Calculated properties

DFT-PBE predicts that Mo₅RuN₆ in P3̄m1, trigonal has a density of states within about 0.4 eV of the Fermi level of 0.610 states/eV per atom.
LAK gives cubic ScB₁₂ a density of states within about 0.4 eV of the Fermi level of 0.076 states/eV per atom.